WC gives a LaPtRhGe2(100) slab in P4/nmm, No. 129 (8.5-Å-thick slab) (remark: doubtful: it includes the strain energy of another functional's geometry) a surface energy of 1.38 J/m2.